Simulation summary

Calculations on the V-W compound V₈W in I4/mmm with r2SCAN yield a mean Bader effective charge QB of V of 0.15 e and a mean Bader effective charge QB of W of -1.21 e.
With r2SCAN shifted to the HSE06 gap, we obtain for lithium scandium tantalum oxide (LiSc₂TaO₆) in R3 a refractive index perpendicular to the c axis at 589 nm of 2.04 and a nc(589 nm) of 1.98.